Within PBEsol on r2SCAN+rVV10 geometries, a wurtzite Al0.67Sc0.33N(0001) film sandwiched between two W(110) electrodes under short-circuit boundary conditions (8 cation planes thick, ordered alloy with zigzag chains of the rarer cation, bcc W strained to fit the film, abrupt single-domain model, with 1/3 N removed for each outermost cation at its top interface, at the top electrode) (remark: the same calculation in r2SCAN+rVV10 missed its lab check; includes any change in the interface's bonding) is found to have a change in the electron barrier on polarization switching (pointing away from the electrode minus toward it) of -0.15 eV.
a polar o-phase (Pca21) ZrO2 (111) layer between two grounded Ag (111) contacts (MFM stack with abrupt interfaces, single-domain FE of 6 cation layers, FCC silver strained to the FE lattice, P counted from nonpolar cubic fluorite) was studied in PBEsol with a finer k-mesh on r2SCAN+rVV10 geometries (remark: the same calculation in r2SCAN+rVV10 missed its lab check; the electrode is strained by up to 6.2%; includes any change in the interface's bonding), where its change in the electron barrier on polarization switching (pointing away from the electrode minus toward it) equals 0.48 eV.
the Mo/o-Hf0.5Zr0.5O2/Mo stack in short circuit ((001)-oriented Pca2_1 film, (110)-oriented metal) (8 cation planes thick, ordered alloy, bcc Mo strained to fit the film, abrupt single-domain model, polarization counted from cubic fluorite, with Mg in place of all the outermost cations and 1 O removed for each outermost cation at its top interface, at the bottom electrode) was studied in PBEsol on r2SCAN+rVV10 geometries (remark: the same calculation in r2SCAN+rVV10 missed its lab check; includes any change in the interface's bonding), where its change in the electron barrier on polarization switching (pointing away from the electrode minus toward it) equals 0.29 eV.
a ferroelectric Pca2_1 Hf0.5Zr0.5O2(001) film sandwiched between Ti-terminated TiN(111) electrodes under short-circuit conditions (8 cation planes thick, ordered alloy, at +1% biaxial strain, rock-salt TiN strained to fit the film, abrupt single-domain model, polarization counted from cubic fluorite) was studied in RPBE on r2SCAN+rVV10 geometries (remark: the same calculation in r2SCAN+rVV10 missed its lab check; includes any change in the interface's bonding), where its change in the electron barrier on polarization switching (pointing away from the electrode minus toward it) equals 0.07 eV.
a shorted capacitor of wurtzite AlN (0001) between Pt(111) electrodes (8 cation planes thick, fcc Pt strained to fit the film, abrupt single-domain model, with 1/3 N added for each outermost cation at its top interface, at the top electrode) was studied in TASK on r2SCAN+rVV10 geometries (remark: the same calculation in r2SCAN+rVV10 missed its lab check; an electrode reconstructed; includes any change in the interface's bonding), where its change in the electron barrier on polarization switching (pointing away from the electrode minus toward it) equals -0.45 eV.
a shorted capacitor of tetragonal (P4mm) PbZr0.5Ti0.5O3 (001) between O-ended IrO2(101) electrodes (11 cation planes thick, ending in PbO, ordered alloy, rutile IrO2 strained to fit the film, single domain) was studied in RPBE on r2SCAN+rVV10 geometries (remark: the same calculation in r2SCAN+rVV10 missed its lab check; the electrode is strained by up to 5.9%; an interface reacted; includes any change in the interface's bonding), where its change in the electron barrier on polarization switching (pointing away from the electrode minus toward it) equals 0.44 eV.
Within r2SCAN+rVV10, a shorted capacitor of polar (Pca21) Hf0.5Zr0.5O2 (001) on Ti-ended TiN(111) and under RuAl(110) (8 cation planes thick, ordered alloy, rock-salt TiN and CsCl-type RuAl strained to fit the film, abrupt single-domain model, polarization counted from cubic fluorite, at the top electrode) (remark: this method missed its lab check; includes any change in the interface's bonding) is found to have a change in the electron barrier on polarization switching (pointing away from the electrode minus toward it) of -0.33 eV and an effective screening length of -0.028 Å.
a ferroelectric Pca2_1 HfO2(001) film sandwiched between N-terminated HfN(111) electrodes under short-circuit conditions (monodomain film of 8 cation layers, rocksalt HfN electrodes strained to the film lattice, sharp interfaces, P relative to cubic fluorite) was studied in RPBE on r2SCAN+rVV10 geometries (remark: the same calculation in r2SCAN+rVV10 missed its lab check; the electrode is strained by up to 5.8%; an electrode reconstructed; includes any change in the interface's bonding), where its change in the electron barrier on polarization switching (pointing away from the electrode minus toward it) equals -0.30 eV.
Within RPBE on r2SCAN+rVV10 geometries, a shorted capacitor of polar (Pca21) Hf0.5Zr0.5O2 (111) between Ir(111) electrodes (6 cation planes thick, ordered alloy, fcc Ir strained to fit the film, abrupt single-domain model, polarization counted from cubic fluorite, with 1/2 O removed and 1/2 F added for each outermost cation at its top interface, at the bottom electrode) (remark: the same calculation in r2SCAN+rVV10 missed its lab check; includes any change in the interface's bonding) is found to have a change in the electron barrier on polarization switching (pointing away from the electrode minus toward it) of -0.17 eV.
Within r2SCAN+rVV10, the short-circuited NiSi2/o-HfO2/NiSi2 heterostructure (polar Pca2_1 phase, Si-terminated electrodes, all layers (001)-oriented) (8 cation layers thick, fluorite-type NiSi2 strained to match the film, abrupt interfaces, single domain, polarization relative to cubic fluorite) (remark: this method missed its lab check; the electrode is strained by up to 6.7%; an electrode reconstructed; includes any change in the interface's bonding) is found to have a change in the electron barrier on polarization switching (pointing away from the electrode minus toward it) of 0.21 eV and an effective screening length of 0.017 Å.
Within spin-polarized r2SCAN+rVV10 on geometries relaxed without spin, a shorted capacitor of wurtzite Al0.67Sc0.33N (0001) between Mo(110) electrodes (8 cation planes thick, ordered alloy with zigzag chains of the rarer cation, bcc Mo strained to fit the film, single domain, with Y in place of all the outermost cations at its top interface, at the bottom electrode) (remark: the same calculation in r2SCAN+rVV10 missed its lab check; an interface reacted; carriers spilled into the film in r2SCAN+rVV10, so barriers and fields reflect a pinned band edge, not the interface; includes any change in the interface's bonding) is found to have a change in the electron barrier on polarization switching (pointing away from the electrode minus toward it) of -0.55 eV.
Within LDA on r2SCAN+rVV10 geometries, a shorted capacitor of polar (Pca21) ZrO2 (111) between Ru(0001) electrodes (6 cation planes thick, hcp Ru strained to fit the film, abrupt single-domain model, polarization counted from cubic fluorite, with 1 O added for each outermost cation at its top interface, at the top electrode) (remark: the same calculation in r2SCAN+rVV10 missed its lab check; includes any change in the interface's bonding) is found to have a change in the electron barrier on polarization switching (pointing away from the electrode minus toward it) of 0.29 eV.